[r²SCAN] tetragonal ordered Sc0.5Al0.5N in P4/mmm, no. 123, [100], [001] shear strain component = +4.5%: hole effective mass (harmonic mean over directions) = 0.358 m0, strain energy = 13.81 meV per atom, stress in shear = 9.825 GPa
[GGA-PBE] CaSr3 in Pm-3m: atomic volume = 51.4 A^3/atom